At the r2SCAN+rVV10//rev-vdW-DF2 level, the surface reaction CH2CHCH2_ads → CH2CHCH_ads + H_ads on single-crystal Ir(111) (remark: the same calculation in rev-vdW-DF2 missed its lab check) shows an intrinsic activation energy of the surface step, from the adsorbed reactant of 0.43 eV.

According to rev-vdW-DF2//PBE0-D3(BJ), the gas-phase reaction RuCp2 → Ru(cyclo[CCHCHCHCH])Cp + H (remark: not checked against measurements) has a Δ_rH(298 K) of 464.7 kJ mol⁻¹.

At the r2SCAN-D4//ωB97X-D3(BJ) level, the gas-phase dissociative electron attachment e⁻ + As(SH)3 → As(SH)2⁻ + SH (remark: not checked against measurements) shows a 0 K thermochemical limit for the reaction of 0.71 eV.

According to DFT (r2SCAN), Sr-Si co-doped wurtzite AlN with 8.33% Sr and 8.33% Si on the cation sites (stress-free, one quasi-random Al40Sr4Si4N48 cell, single domain) (remark: the same calculation in r2SCAN+rVV10 missed its lab check) has a piezoelectric charge constant d33 of 4.9 pm/V, a piezoelectric charge constant d31 of -2.1 pm/V, a piezoelectric charge constant d15 of -3.8 pm/V and a substrate-clamped piezoelectric response d33,f along c of 3.60 pm/V.

According to HSE06 ΔSCF on r2SCAN geometries, an O atom (neighbours Ga at 1.92 Å (which has 4 O), Ga at 1.94 Å (4 O), Zn at 2.00 Å (3 O), Zn at 2.34 Å (4 O); 2.68 Å from the defect) at an O vacancy (charge 0; the missing O was bonded to 2 In and 2 Zn; nearest metals In at 1.7 Å, Zn at 1.9 Å, In at 2.1 Å, Zn at 2.1 Å and Ga at 3.4 Å) in amorphous InGaZnO4 of low density (5.24 g/cm³) (remark: not checked against measurements; a learned potential made the glass) has a ΔBE(O 1s) relative to the O mean in the defect-free film of 0.46 eV.

At the r2SCAN+rVV10 level, the etch step (*Ge)(*Si)SiF2 + HF(g) → (*Si)SiF3 + *GeH (HF breaking the Si-Ge back bond; once the site has reacted with 1 F2) on Si0.5Ge0.5(100)-(2×1) with its dimer atoms each bearing one F (at a site where one Si atom starts bonded to F at 1.59, F at 1.59, Si at 2.34, Ge at 2.38 Å, 1.22 nm² cell) (remark: this method missed its lab check on barriers; one random arrangement of the alloy) shows an intrinsic barrier from the adsorbed state of 1.41 eV, a transition state energy with respect to the separated reactants of 0.88 eV and an activation barrier in the reverse direction of 1.99 eV.

At the rev-vdW-DF2//r2SCAN+rVV10 level, the reaction Ru(dmbd)(CO)3 → C9H9O3Ru* + H* (by C-H scission; Ru(dmbd)(CO)3 = tricarbonyl(2,3-dimethylbutadiene)ruthenium) at a full inhibitor layer of acetic acid (bound by AcOH → C2H3O2* + ½ H2; 7.6 per nm²) on clean ruthenium (0001) surface (1.57 nm² cell) (remark: not checked against measurements; from a constrained structure, not a true saddle; the inhibitors move aside, over an unknown barrier) shows an E_TS relative to the separated reactants of 5.04 eV, a transition-state energy relative to the adsorbed state of 5.40 eV and an inhibitor-induced shift in transition-state energy (inhibited minus uninhibited surface, each at its best site) of 8.22 eV.

According to DFT (r2SCAN), a Zn atom (bonded to 4 O; 2.47 Å from the defect) at interstitial H (charge +1; as a hydroxyl; nearest metals Zn at 2.2 Å, Zn at 2.5 Å, Zn at 2.5 Å, In at 2.7 Å and Zn at 3.1 Å) in amorphous In-Ga-Zn oxide (In:Ga:Zn = 1:1:2) (remark: not checked against measurements; a learned potential made the glass; without the cell's charged background, about 0.2 eV higher per unit of positive charge; with the core hole its sign may differ) has an initial-state Zn 1s core-level binding energy shift relative to the Zn average in the defect-free film of 0.07 eV and a defect-induced initial-state shift in the Zn 1s binding energy of the same atom of 0.40 eV.

At the r2SCAN with a full core hole level, an O atom (of a hydroxyl; neighbours Zn at 2.08 Å (which has 4 O), In at 2.18 Å (5 O), In at 2.35 Å (6 O); H at 0.985 Å; 0.99 Å from the defect) at interstitial H (charge +1; as a hydroxyl; nearest metals In at 2.5 Å, In at 2.7 Å, Zn at 2.7 Å, In at 2.9 Å and In at 3.1 Å) in amorphous InGaZnO_x (In/Ga/Zn molar ratio 10/1/1) (remark: such values missed their lab check; a learned potential made the glass) shows an oxygen K-edge absorption threshold shift ΔE relative to the same atom in the absence of the defect of 2.32 eV and an O K-edge NEXAFS centroid shift referenced to the same atom without the defect of 0.57 eV.

According to scalar-relativistic LDA, a pair of neutral B and F atoms in vacuum (lowest electronic state found, head-on collision, by centre-of-mass energy) (remark: not checked against measurements) has a distance of closest approach at 1 eV of 0.877 Å, a distance of closest approach at 3 eV of 0.855 Å, a distance of closest approach at 10 eV of 0.797 Å, a distance of closest approach at 30 eV of 0.698 Å, a distance of closest approach at 100 eV of 0.545 Å and a distance of closest approach at 300 eV of 0.3738 Å.

At the RPBE//r2SCAN+rVV10 level, NH3 adsorbed on bare Mo(110) (1.12 nm² cell) (remark: not checked against measurements) shows an energy change on adsorption of the intact molecule (negative if bound) of -0.67 eV.

At the scalar-relativistic r2SCAN level, an isolated pair of neutral B and Co atoms (lowest electronic state found) shows an E(next) − E(lowest) for the electron configurations found at R = 1.1 Å of 0.61 eV, an E(next) − E(lowest) for the electron configurations found at R = 1.2 Å of 0.16 eV, an E(next) − E(lowest) for the electron configurations found at R = 1.3 Å of 0.24 eV and an E(next) − E(lowest) for the electron configurations found at R = 1.4 Å of 0.58 eV.

According to HSE06 on r2SCAN+rVV10 geometries, Hf0.5Zr0.5O2:Ga (6.25 cat%) in the monoclinic P21/c phase with compensating V_O on 1.56% of sites (clamped to the polar phase's (001) plane at -3% biaxial strain, in its own lowest orientation, one quasi-random Hf15Zr15Ga2O63 cell) (remark: not checked against measurements) has an energy relative to the polar o-phase (Pca2_1) film of -53.7 meV per formula unit.

At the r2SCAN+rVV10 level, a short-circuited thin-film capacitor of (001)-oriented P4mm BaTiO3 contacted by the SrO planes of two SrRuO3(001) electrodes (17 cation planes thick, ending in TiO2, at -1% biaxial strain, cubic perovskite SrRuO3 strained to fit the film, abrupt single-domain model, at the interface that the polarization points away from) (remark: not checked against measurements) shows a d(outermost film cations–first electrode plane) of 1.98 Å, an electrode rumpling (first atomic layer) of 0.09 Å, a Bader charge per unit area of the electrode half nearer the interface of 1.72 e/nm², a mean Bader charge q_Bader of the film's outermost O of -1.31 e and a largest outward offset of the film's O from its terminal cation layer of 0.12 Å.

According to r2SCAN ΔSCF on HSE06 geometries, an O atom (bonded to 3 Al at 1.77 to 1.91 Å; 2.4 Å from the defect's centre; 2.8 Å into the amorphous Al2O3 from the interface at the Ga face (0001) of GaN) at an O vacancy (charge 0; 0.8 Å into the amorphous Al2O3 from the interface at the Ga face (0001) of GaN) in a stack of Al2O3 on (0001)-oriented GaN (remark: atoms' shifts narrowly missed their lab check; one small model of the interface; the glass has partly ordered) has an O 1s chemical shift relative to the same atom in the absence of the defect of 0.11 eV.

At the transition-state theory on ωB97M-V//r2SCAN+rVV10 level, the reaction Si(nPr)Cl3 → Si(nPr)Cl2* + Cl* (Si(nPr)Cl3 = trichloro(propyl)silane) on amorphous Al2O3 surface bearing 7.2 OH groups per nm² (1.11 nm² cell, gas at 10 Pa) (remark: r2SCAN+rVV10 missed its lab check on sticking probabilities; includes a surface proton's move; one patch of a glass that a learned potential made; the product can fall back, so it assumes a further step that takes 1 s; the slab has a lower form; with estimated vibrations) shows a log₁₀ of the net reaction rate per surface site (s⁻¹) at 150 °C, side reactions ignored of -8.8, a log₁₀ of the net reaction rate per surface site (s⁻¹) at 250 °C, side reactions ignored of -10.0, a log₁₀ of the net reaction rate per surface site (s⁻¹) at 350 °C, side reactions ignored of -10.8 and a log₁₀ of the net reaction rate per surface site (s⁻¹) at 450 °C, side reactions ignored of -11.4.